formula & symmetry & case & theory & remark & result \\
\hline
monoclinic hafnia & P2₁/c & C_O–Zr_Hf pair, charge +1, spin 1/2, on the O site with 3 Hf at a mean 2.08 Å, about C1 symmetry, nucleus: O with 2 Hf at 2.04 to 2.13 Å and 1 Zr at 2.10 Å, 2.74 Å from the atom with the most spin & r²SCAN on HSE06 geometries & in a test radical the isotropic part was over 25% off the all-electron value & isotropic ¹⁷O hyperfine coupling a -8.87 MHz; axial ¹⁷O hyperfine coupling b (A∥ = a + 2b) -4.32 MHz \\
sapphire (aluminum oxide) & - & Si_Al–Zr_Al pair, charge -1, spin 1/2, about C1 symmetry, nucleus: O with 2 Al at 1.71 to 1.75 Å and 1 Zr at 2.11 Å, 2.11 Å from the atom with the most spin & DD-PBE0 on HSE06 geometries & this charge is never the stable one & isotropic ¹⁷O hyperfine coupling a -4.73 MHz; axial ¹⁷O hyperfine coupling b (A∥ = a + 2b) -7.01 MHz; quadrupole coupling eQVzz/h of ¹⁷O -3.23 MHz; net spin on the atom (in its Voronoi cell) 0.069 electrons \\
monoclinic ZrO2 & P21/c & C on O's site next to Hf on Zr's site, charge -1, spin 1/2, on the O site with 4 Zr at a mean 2.21 Å, about C1 symmetry, nucleus: O with 4 Zr at 2.14 to 2.28 Å, 2.69 Å from the atom with the most spin & HSE06 & this charge is never the stable one & isotropic ¹⁷O hyperfine coupling a -5.83 MHz; axial ¹⁷O hyperfine coupling b (A∥ = a + 2b) -4.20 MHz; quadrupole coupling eQVzz/h of ¹⁷O -0.79 MHz; field-gradient asymmetry η 0.58; net spin on the atom (in its Voronoi cell) 0.023 electrons; net s spin on the atom (in its PAW sphere) 0.001 electrons \\
HZO (HfZrO₄) & Pc & Y_Hf–Y_Zr pair, polar orthorhombic phase, Hf and Zr in alternate (001) planes, charge -1, spin 1/2, about C1 symmetry, nucleus: O with 2 Hf at 2.12 to 2.16 Å, 1 O at 2.36 Å and 1 Y at 2.38 Å, with the most spin & r²SCAN on HSE06 geometries & this charge is never the stable one; in a test radical the isotropic part was over 25% off the all-electron value & isotropic ¹⁷O hyperfine coupling a -78.9 MHz; axial ¹⁷O hyperfine coupling b (A∥ = a + 2b) -90.4 MHz \\